Simulation summary

a-SiO2 (4.1 OH/nm²), band of the O-H stretch of hydrogen-bonded OH bonded to Si (one mode per cell) at the reacting site after the step O-H* + (O)2Hf(C5H5)(NMe2)* → (O)3Hf(C5H5)* + HNMe2 (earlier: HfCp(NMe2)3 binds at O-H and loses NMe2 as HNMe2, then the grafted group loses NMe2 as HNMe2 to another O-H), simulation cell of 1.5 nm²
functional: r²SCAN+rVV10
remark: not checked against measurements; one small patch, and a learned potential made the glass; the product may have lower forms
out-of-plane IR intensity per cell: 0.0 km/mol

monoclinic ZrO2 [P21/c], Co on Zr's site, charge -1, spin 2, about C1 symmetry, nucleus: Zr with 7 O at 2.05 to 2.29 Å, 3.82 Å from the atom with the most spin
functional: hybrid DFT (HSE06)
remark: hardly checked against measurements for such a metal; the isotropic part is numerically unsure by about 3 MHz; the isotropic part lacks core polarization
isotropic component of the ⁹¹Zr hyperfine tensor: -5.32 MHz

bare Cu(111), C atom (bonded to 3 H and C; C-C 1.51 Å; one of 6 alike) of intact adsorbed Ti(OiPr)4, coverage 0.67 per nm²
functional: r²SCAN ΔSCF on r²SCAN+rVV10 geometries
remark: not checked against measurements
initial-state part of the C 1s shift (relative to C bonded to 3 H and C in gaseous Ti(OiPr)4, after adding the adsorbate-free surface's work function): 1.54 eV

CH3 on Ru(10-15) with 0.6 p-cymene nm⁻² preadsorbed, 1.69 nm² cell, cymene: p-cymene
functional: rev-vdW-DF2
remark: the search may have missed a lower arrangement of the layer
adsorbate net charge from Bader charge analysis: -0.31 e
adsorption-induced work function change: 0.00 eV
highest adsorbate normal-mode frequency (harmonic approximation): 3001 cm-1

4H-silicon carbide, complex formed by a Be substitutional on Si and an interstitial O atom, energetically preferred configuration in each charge state
functional: DFT (r2SCAN)
remark: not checked against measurements
lowest of the three principal elastic dipole components, charge -2, Fermi level pinned to the VBM (positive = lattice dilation): 0.3 eV
intermediate principal value of the elastic dipole tensor (positive = expansive) for charge state -2, Fermi level at the VBM: 5.3 eV
largest elastic dipole eigenvalue at charge -2, Fermi energy at the valence-band maximum (positive if the lattice expands): 27.3 eV

ordered In0.5Al0.5P [P-4m2], B substitutional on In
functional: hybrid DFT (HSE06)
minimum B–P interatomic distance in charge state 0: 2.09 Å
Δr(B) from the lattice site, q = 0: 0.01 Å

(2×1) Si(001) with H termination everywhere else, band of the rock of GeH3 bonded to Ge (2 modes per cell) at the reacting site after the step Ge2H6(g) → Ge2H5* + H* (at the two atoms of one dimer (bare Ge and bare Ge)), simulation cell of 2.4 nm²
functional: r²SCAN+rVV10
remark: not checked against measurements; the product may have lower forms
out-of-plane IR intensity per cell: 7.5 km/mol

ordered Sc0.125Al0.875N [Cm], Ir substitutional on Sc, alloy with ordered site occupancies
functional: DD-RSH-CAM
minimum Ir–N interatomic distance in charge state -3: 2.05 Å
Δr(Ir) from the lattice site, q = -3: 0.63 Å
minimum Ir–N interatomic distance in charge state -4: 2.09 Å
Δr(Ir) from the lattice site, q = -4: 0.65 Å

Ir atom inserted into amorphous AlN, averaged over cells with only the lowest-energy site of each counted
functional: PBEsol on r²SCAN geometries
remark: not checked against measurements; a learned potential made the glass
(+/0) thermodynamic transition level above the valence band edge: 0.81 eV
(0/−) thermodynamic transition level above the valence band edge: 1.24 eV

cubic scandium(III) oxide, complex formed by a Mg substitutional on Sc and a vacant Sc site, energetically preferred configuration in each charge state
functional: DD-r²SCAN
remark: the spin is unsure; not checked against measurements
relaxation volume ΔV_rel of the 0 charge state: 1.8 Å³
biaxial strain coefficient of the defect formation energy ((001) plane, tensile positive), lowest value over all orientations, charge state 0: -52 meV/%
maximum dE_f/dε over defect orientations for biaxial tensile strain in the (001) plane, charge state 0: 21 meV/%
strain sensitivity of the defect formation energy under [110] uniaxial tensile stress, signed minimum over orientations (q = 0): -76 meV/%
dE_f/dε for uniaxial stress ∥ [110] (ε > 0 in tension, q = 0, max. over orientations): 92 meV/%

reconstruction of the clean β-phase Si3N4 (0001) face, after HF adsorption (6.0 molecules nm⁻²), cell area 1.50 nm²
functional: r²SCAN+rVV10
remark: a rebuilt layer, which a real surface needn't reach
vacuum level offset between the modified and unmodified surfaces (modified minus unmodified), referenced to the bulk-like region of the slab: -0.32 eV

germanium (Ge), complex formed by a Bi substitutional and a S substitutional, total magnetic moment 0 μB for q = +1 and 1 μB for q = 0
functional: DD-r²SCAN
remark: it has rearranged away from the named sites; one charge is never the lowest (negative U); such values missed their lab check
lattice relaxation energy in charge state +1, starting from the relaxed structure of charge state 0: 0.28 eV
dimensionless Huang–Rhys coupling constant S for the defect relaxing in charge state +1 from its charge 0 geometry: 19
ħω_eff, charge state q = +1, along the +1/0 configuration coordinate: 14 meV
ħω_eff, charge state q = 0, along the +1/0 configuration coordinate: 9 meV
PL FWHM (0 K, hole capture, initial charge 0): 0.16 eV

the reaction CH3CH2CH2CH* → CH3CH2CH2C* + H* on Si-terminated hexagonal MoSi2(10-11)
functional: rev-vdW-DF2
remark: this method missed its lab check
transition-state energy relative to the adsorbed reactant: 0.78 eV

rutile TiO2 [P42/mnm], Os on Ti's site, net spin 0 μB at charge +4 and 1 μB at charge +3
functional: hybrid DFT (HSE06)
remark: an unsure charge correction; depends on the cell's size; the host also self-traps holes; such energies were too low in their lab check
vertical photoionization energy for hole emission from charge state +4: 1.53 eV

a single S adatom on bare wurtzite ZnO(10-10)
functional: transition-state theory on PBEsol with r²SCAN+rVV10's prefactor
remark: the same calculation in r2SCAN+rVV10 missed its lab check on barriers; assumes that the spin changes freely along the path
per-path rate constant for hopping in the direction with the second-lowest barrier at 25 °C: 1.1e-10 s⁻¹
per-path rate constant for hopping in the direction with the second-lowest barrier at 100 °C: 4.4e-06 s⁻¹
per-path rate constant for hopping in the direction with the second-lowest barrier at 250 °C: 0.79 s⁻¹
per-path rate constant for hopping in the direction with the second-lowest barrier at 400 °C: 650 s⁻¹

aluminum nitride (AlN), complex formed by an O substitutional on N and an Y substitutional on Al, charge +1, atom: O with 3 Al at 1.89 to 1.92 Å and 1 Y at 2.19 Å, part of the defect
functional: DFT (r2SCAN)
ground-state Bader charge of O: -1.68 e

single Ni adatom at a close-packed step of Nb(110)
functional: r²SCAN+rVV10
remark: the program warned about an electronic state; the slab's magnetism may be an artefact
energy change for attachment to the step from the lower terrace, relative to the terrace site: -0.563 eV

hydroxylated monoclinic HfO2(-111), with 2.3 terminal OH and 2.3 bridging OH per nm², band of the Si-O stretch of O bonded to three Hf and Si (one mode per cell) at the reacting site after the step O-H* + SiCl4 → O-SiCl3* + HCl, 1.3 nm² cell
functional: r²SCAN+rVV10
remark: the product may have lower forms
d_avg of the bonds involved in the stretching mode: 1.810 Å
interatomic force constant along the bond axis, from the Cartesian Hessian: 5.0 eV/Å²
share of the assigned vibration in the band: 55 %

magnesia (MgO), Ni substitutional on Mg, energetically preferred configuration in each charge state
functional: hybrid DFT (HSE06)
remark: the supercell may bias an open shell's anisotropy; not checked against measurements
hydrostatic strain-induced shift in formation energy for charge state q = 0 at ΔV/V = -1.5%: -8 meV
hydrostatic strain-induced shift in formation energy for charge state q = 0 at ΔV/V = +1.5%: 9 meV
strain-induced change in formation energy of the defect in charge state 0, most favourable orientation, (001) biaxial strain of -2%: -14 meV
strain-induced change in formation energy of the defect in charge state 0, most favourable orientation, (001) biaxial strain of +2%: 17 meV
strain-induced shift in formation energy for the lowest-energy defect orientation, uniaxial stress along [110], -1% strain, q = 0: -4 meV
strain-induced shift in formation energy for the lowest-energy defect orientation, uniaxial stress along [110], +1% strain, q = 0: 4 meV

wurtzite GaN [P63mc], Fe on Ga's site next to interstitial F, net spin 3 μB at charge +1 and 4 μB at charge 0, in a metastable form at charge +1
functional: HISS
remark: the same atoms are lower as another defect; the pair isn't bound at some charges
configuration-coordinate difference ΔQ between the q = +1 and q = 0 equilibrium geometries: 2.42 amu^½ Å
maximum ionic displacement between the +1 and 0 charge states: 0.21 Å

gaseous InH(NMe2)2, name: bis(dimethylamido)hydridoindium
functional: G0W0@ωB97X-D3(BJ)//ωB97X-D3(BJ)
remark: not checked against measurements
vertical ionization energy from occupied level 2 (counted from the HOMO, degenerate levels as one): 8.4 eV
vertical ionization energy from occupied level 3 (counted from the HOMO, degenerate levels as one): 10.7 eV
vertical ionization energy from occupied level 4 (counted from the HOMO, degenerate levels as one): 10.8 eV
vertical ionization energy from occupied level 5 (counted from the HOMO, degenerate levels as one): 12.7 eV
vertical ionization energy from occupied level 6 (counted from the HOMO, degenerate levels as one): 13.0 eV
vertical ionization energy from occupied level 7 (counted from the HOMO, degenerate levels as one): 13.2 eV

gas-phase dissociative electron attachment e⁻ + LaH(iPr)2 → LaH(iPr) + iPr⁻
functional: B2GP-PLYP-D3(BJ)//ωB97X-D3(BJ)
remark: not checked against measurements
thermodynamic threshold energy at 0 K: 2.86 eV

bare rutile SnO2(110), ordered monolayer of the alcohol C12H26O (R-OH → RO* + H*, R = dodecyl, H* on a surface anion), 2.33 molecules per nm², 1 per cell
functional: rev-vdW-DF2
remark: this kind of calculation missed its lab check; sensitive to the slab's thickness
monolayer thickness d between the uppermost atoms of the uncoated substrate and of the molecules, neglecting H: 6.9 Å

(Al, V) co-doped monoclinic HfO2 (P21/c) with 3.12% Al and 3.12% V on the cation sites, zero pressure, one Hf30AlVO64 SQS
functional: DFT-LDA
remark: not checked against measurements
energy above the polar orthorhombic phase (Pca2_1): -53.7 meV per formula unit

bilayer of GaSe-type Ga2SeTe (Te-Ga-Ga-Se from the bottom) on ZrSe2 in AbC BaaB stacking, stacking listed bottom to top, anions in uppercase, layers strained to a common in-plane lattice constant
functional: HSE06 on r²SCAN+rVV10 geometries
remark: not checked against measurements
computed energy gap: 0.37 eV

SiCl3–H bond-breaking step SiHCl3* → SiCl3* + H* on Si-terminated Mo3Si(110) with 3.7 PF3 nm⁻² preadsorbed, A = 1.35 nm²
functional: harmonic transition-state theory on r²SCAN+rVV10//rev-vdW-DF2
remark: the same calculation in rev-vdW-DF2 missed its lab check on clean surfaces' barriers; any barrier to entering the layer is left out; may be too fast, as any rise to the separated fragments isn't counted
base-10 logarithm of the reaction probability per incident gas molecule at 300 °C, if not blocked by the layer: -3.1

N_O + F near the interface of amorphous SiO2 on amorphous InGaZnO4, at a depth of 3.0 Å in amorphous InGaZnO4 from interface 1
functional: hybrid DFT (HSE06)
remark: one site in one model; its depth differs with its charge
net spin moment, q = -1: 1 μB
peak single-atom spin from Hirshfeld population analysis, on N, in the -1 charge state: 0.58 μB

near-interface Si DB (back bonds to 2 Si + 1 O) in HfO2/SiO2/Si(001) model 2, 0.5 Å into the Si from interface 1, the upper (001) face of Si against SiO2, total charge 0, reaction: Si• + HCl → Si-Cl + H
functional: LC-ωPBE + transition-state theory with a kT/h prefactor
remark: one path at one site in one model; not checked against measurements
log10 of the forward rate constant (s⁻¹) from the ZPE-corrected barrier at 125 °C: 4.7
log10 of the forward rate constant (s⁻¹) from the ZPE-corrected barrier at 400 °C: 8.3
base-10 logarithm of the reverse rate constant (s⁻¹) including zero-point energy at 125 °C: 2.6
base-10 logarithm of the reverse rate constant (s⁻¹) including zero-point energy at 400 °C: 7.0

amorphous In-Ga oxide (In:Ga = 1:1), O atom (bonded to 2 In and 1 Ga; 2.28 Å from the defect) at an O vacancy (charge +2; the missing O was bonded to 4 In; nearest metals In at 2.1 Å, In at 2.2 Å, In at 2.2 Å, In at 2.2 Å and Ga at 3.4 Å)
functional: LAK on r²SCAN geometries
remark: such values missed their lab check; a learned potential made the glass
¹⁷O quadrupolar coupling constant C_Q: 6.14 MHz

bare (100) face of TiN, surface Ti atom (bonded to H and 5 N, and to Si of the adsorbate; 0.1 Å below the adsorbate-free surface's top heavy atom) beside intact adsorbed SiH3, adsorption density 0.86 nm⁻²
functional: RPBE ΔSCF on r²SCAN+rVV10 geometries
remark: its lab check passed, but had no case like this
titanium 2p3/2 core-electron binding energy shift (ΔCEBE) from the same level in the substrate: 0.11 eV

an extra Pt atom in amorphous HfO2, charge +3, Fermi level at mid-gap, mean over cells' lowest sites
functional: DD-PBE0 on r²SCAN geometries
remark: not checked against measurements; a learned potential made the glass
E_sol (ref. free Pt atom): -0.73 eV

amorphous oxide of Ga and Zn in the atomic ratio 2:1, O atom (bonded to 3 Ga; 2.69 Å from the defect) at an O vacancy (charge +2; the missing O was bonded to 3 Ga; nearest metals Ga at 2.1 Å, Ga at 2.1 Å, Ga at 2.6 Å, Ga at 2.8 Å and Zn at 2.9 Å)
functional: DFT (r2SCAN)
remark: such values missed their lab check; a learned potential made the glass
¹⁷O quadrupolar coupling constant C_Q: 6.28 MHz
η (EFG): 0.44